{"compound": "gaseous AlCl3(OH2)⁺", "system": "doublet, cation of: aquatrichloroaluminium", "method": "ωB97X-D3(BJ)", "largest angle subtended at Al by Cl and O [deg]": 107}